{"compound": "low-density amorphous InGaZnO₄ (5.24 g/cm³)", "system": "In atom (neighbours O at 2.02, 2.05, 2.06 and 2.14 Å; nearest metal Zn at 3.15 Å; 2.72 Å from the defect) at interstitial H (charge 0; as H on metal; nearest metals Zn at 1.8 Å, In at 2.4 Å, Zn at 2.6 Å, In at 2.7 Å and Zn at 2.8 Å)", "method": "DFT (r2SCAN)", "remark": "a learned potential made the glass; the structure isn't a minimum in HSE06; this method's Ga and In couplings were 30 to 70% too small in two measured radicals; the isotropic part lacks core polarization; this form is never the stable one in HSE06", "a_iso(¹¹⁵In) [MHz]": -90.0, "¹¹⁵In A-tensor principal value (smallest by absolute value) [MHz]": -88.0, "intermediate-magnitude principal value of the ¹¹⁵In hyperfine tensor [MHz]": -90.0, "¹¹⁵In HFCC (largest-magnitude principal component) [MHz]": -91.0}